Calculated properties

- TlGa2NpBr6 (space group P21/c): r2SCAN+U m(Np) 3.78 Bohr magnetons
- B2 MgLu: r2SCAN unscreened free-carrier plasma energy ħω_p 4.93 eV, lowest plasmon frequency 12.39 eV, −Re(ε)/Im(ε) at a wavelength of 633 nm 0.39, percentage of solar radiation absorbed by an opaque slab 40 %, visible transmittance T_vis at a film thickness of 10 nm 31 %, mean imaginary part of the interband dielectric function from 800 to 2500 nm 20
- Nb₄Ru₅Ir₄ intermetallic (space group I4/m), Mössbauer hyperfine parameters of 99Ru: r2SCAN mean isomer shift δ with respect to metallic ruthenium 0.01 mm/s
- Fe3GaAl (space group R-3m): r2SCAN+SOC spin-only saturation magnetization μ₀M_s 1.10 T
- Sc₄GeTe₂Se (space group P2/m): r2SCAN bulk modulus 74 GPa
- Y₂Ir₅ZnB₂ (yttrium iridium zinc boride) (space group P4/mbm): r2SCAN shortest Ir–B distance 2.23 Å, shortest Ir–Zn distance 2.70 Å, shortest Y–B distance 2.70 Å
- Li₂FeAsO₇C (space group P2₁/m): r2SCAN+U shifted to the HSE06 gap b-axis refractive index at 589 nm 1.72, index of refraction for 589 nm light polarized perpendicular to the bc-plane 1.73, refractive index n_c at 589 nm 1.84
- Ba₄MgSn₃O₁₂ (barium magnesium tin oxide) (space group Im3̄m): r2SCAN rigidity modulus 68.1 GPa, elastic modulus (E) 174 GPa, lateral contraction ratio ν 0.28, theoretical density 6.56 g cm⁻³, bulk modulus 131 GPa, elastic anisotropy index Aᵁ 0.01